Crystal & Case & Theory & Remark & Highest filled level relative to the vacuum (on the atom's side) [eV] & Lowest empty level relative to the vacuum (on the atom's side) [eV] \\
\hline
one Sr atom on suspended single-layer 1T-HfSe₂ with a closest-spaced pair of V_Se, one per face & adsorption geometry, 46-atom sheet under periodic boundary conditions & r²SCAN+rVV10 & - & -3.97 & -3.85 \\
one Y atom on suspended single-layer 1T-PtSe₂ with a closest-spaced pair of V_Se, one per face & adsorption geometry, 46-atom sheet under periodic boundary conditions & r²SCAN+rVV10 & - & -4.96 & -4.54 \\
one Zr atom on free-standing monolayer 1H-WS2 with O in place of one S of the upper face & where it lands from above, in a periodic sheet of 81 atoms & r²SCAN+rVV10 & - & -4.13 & -3.69 \\
isolated Cs atom on a suspended pristine GaSe monolayer & adsorption geometry, 64-atom sheet under periodic boundary conditions & HSE06+rVV10 on r²SCAN+rVV10 geometries & the spin state depends on the k-mesh & -2.29 & -2.14 \\
one Pb atom on free-standing pristine monolayer 1T-PtS2 & where it lands, in a periodic sheet of 48 atoms & HSE06+rVV10 on r²SCAN+rVV10 geometries & the spin state depends on the k-mesh & -4.84 & -4.04 \\
one Zr atom on free-standing monolayer 1H-MoSe2 with O in place of one Se of the upper face & where it lands from above, in a periodic sheet of 81 atoms & r²SCAN+rVV10 & - & -4.11 & -3.80 \\
one Nb atom on free-standing monolayer 1T-HfS2 with two S vacancies, one in each face and as close as they can be & where it lands, in a periodic sheet of 46 atoms & r²SCAN+rVV10 & the spin state depends on the k-mesh & -4.78 & -4.63 \\
one Na atom on free-standing pristine monolayer WSe₂ in the 1H phase, under 2% biaxial tension & adsorption geometry, 81-atom sheet under periodic boundary conditions & r²SCAN+rVV10 & the spin state depends on the k-mesh & -3.37 & -3.30 \\
individual Hf atom on a free-standing 1H-MoTe₂ monolayer in which O occupies one Te site of the upper Te plane & landing site when arriving from above, periodic 63-atom sheet & HSE06+rVV10 on r²SCAN+rVV10 geometries & - & -5.16 & -3.90 \\
one Nb atom on free-standing monolayer 1T-PtSe2 with two Se vacancies, one in each face and as close as they can be & where it lands, in a periodic sheet of 46 atoms & HSE06+rVV10 on r²SCAN+rVV10 geometries & - & -5.55 & -4.71 \\
one Cd atom on a free-standing GaSe monolayer missing one Se atom from its upper face & landing site when arriving from above, periodic 63-atom sheet & HSE06+rVV10 on r²SCAN+rVV10 geometries & - & -5.63 & -3.83 \\
Re adatom on a free-standing 1H-WS₂ monolayer with two neighbouring V_S2 column vacancies, top and bottom S missing in each & adsorption geometry, 77-atom sheet under periodic boundary conditions & r²SCAN+rVV10 & - & -5.16 & -4.63 \\
one Hf atom on substrate-free monolayer 1H-WSe₂ with a W-centred vacancy including three of its first-shell Se atoms (cut from the top face) & landing site when arriving from above, periodic 77-atom sheet & r²SCAN+rVV10 & - & -5.38 & -5.15 \\